{"compound": "rhombohedral Ga₃InTe₈Cl₁₂", "space_group": "R32", "method": "r2SCAN+rVV10", "D_calc [g/cc]": 3.82, "energy relative to competing phases [meV atom⁻¹]": 47, "cohesive energy per atom [eV/atom]": 2.86}
{"compound": "monoclinic Mo₂WMgSe₆", "space_group": "C2/m", "method": "r2SCAN+rVV10", "D_calc [g/cc]": 7.13, "energy relative to competing phases [meV atom⁻¹]": 101, "cohesive energy per atom [eV/atom]": 4.58}
{"compound": "orthorhombic PtRhMn", "space_group": "Pmm2", "method": "r2SCAN", "D_calc [g/cc]": 13.61, "cohesive energy per atom [eV/atom]": 5.22, "Fermi-level density of states [per eV per atom]": 0.71}
{"compound": "orthorhombic SnPb₃AuRb₂Cs", "space_group": "Pmn2₁", "method": "r2SCAN+rVV10", "D_calc [g/cc]": 6.40, "energy relative to competing phases [meV atom⁻¹]": -4, "cohesive energy per atom [eV/atom]": 2.74}
{"compound": "Zn2Ga2O5", "space_group": "R3m", "method": "r2SCAN", "D_calc [g/cc]": 5.91, "energy relative to competing phases [meV atom⁻¹]": 89, "cohesive energy per atom [eV/atom]": 4.34}
{"compound": "Ni3BeSi4", "space_group": "R-3m", "method": "r2SCAN", "D_calc [g/cc]": 5.22, "energy relative to competing phases [meV atom⁻¹]": -6, "cohesive energy per atom [eV/atom]": 4.99, "Fermi-level density of states [per eV per atom]": 0.17}
{"compound": "tetragonal Bi₃Lu₂", "space_group": "P4/nmm", "method": "r2SCAN+rVV10", "D_calc [g/cc]": 11.12, "cohesive energy per atom [eV/atom]": 3.98, "Fermi-level density of states [per eV per atom]": 0.539}
{"compound": "MgSiTeO5", "space_group": "C2/c", "method": "r2SCAN+rVV10", "D_calc [g/cc]": 4.19, "cohesive energy per atom [eV/atom]": 5.29}
{"compound": "tetragonal GaPd₆Hf", "space_group": "P4/mmm", "method": "r2SCAN", "D_calc [g/cc]": 12.06, "energy relative to competing phases [meV atom⁻¹]": 17, "cohesive energy per atom [eV/atom]": 4.91, "Fermi-level density of states [per eV per atom]": 0.29}
{"compound": "tetragonal iron(III) antimonate", "space_group": "I4₁md", "method": "r2SCAN+U+rVV10", "D_calc [g/cc]": 6.08, "energy relative to competing phases [meV atom⁻¹]": -80, "expt.": "FeSbO4 (rutile, P42/mnm): density 6 g/cm³ (powder)"}
{"compound": "CoRh3O6", "space_group": "R-3m", "method": "r2SCAN+U", "D_calc [g/cc]": 7.00, "energy relative to competing phases [meV atom⁻¹]": 28, "Fermi-level density of states [per eV per atom]": 0.30}
{"compound": "ThIrCu", "space_group": "Pnma", "method": "r2SCAN", "D_calc [g/cc]": 13.83, "energy relative to competing phases [meV atom⁻¹]": 75, "cohesive energy per atom [eV/atom]": 6.30, "Fermi-level density of states [per eV per atom]": 0.51}